A surface N atom (bonded to 2 H and Si, and to Hf of the adsorbate; level with the adsorbate-free surface's top heavy atom) beside intact adsorbed HfCl4 on (101) facet of SiO$_{2}$ in the α-cristobalite phase capped with 4.9 NH$_{2}$ per nm² (coverage 0.61 per nm²) was studied in r2SCAN ΔSCF on r2SCAN+rVV10 geometries (remark: its lab check passed, but had no case like this; one of several forms of this termination; the surface is metastable, as it has a lower form), where its core-level N 1s binding energy (from the vacuum level of the adsorbate-free surface, calibrated to one measured line) equals 403.94 eV.
Within PBEsol ΔSCF on r2SCAN+rVV10 geometries, an N atom (bonded to 2 C and Ti; one of 3 alike) of intact adsorbed Ti(NMe2)4 on silicon (100) surface in the 2×1 reconstruction with one fluorine atom bonded to each dimer atom (coverage 0.85 per nm²) (remark: its lab check passed, but had no case like this; partly dissociated, with a bond stretched by over 18%; at best metastable, as a reacted form is lower) is found to have a core-level N 1s binding energy (from the vacuum level of the adsorbate-free surface, calibrated to one measured line) of 404.12 eV.